Computed values

Compound; Symmetry; Functional; Remark; E_f [eV atom⁻¹]
Pt₈Ni₂ZnHg; I4/mmm; LDA; doubtful: it includes the strain energy of another functional's geometry; -0.09
Al₈CoPtNi₂; C2/m; r2SCAN-L; -; -0.42
CaCdBr₂; R-3m; MS-PBEl; doubtful: it relaxed to a cell whose proportions differ from the given one's by over 8%; -1.43
GeSi₁₀C; P3m1; BEEF-vdW; -; 0.17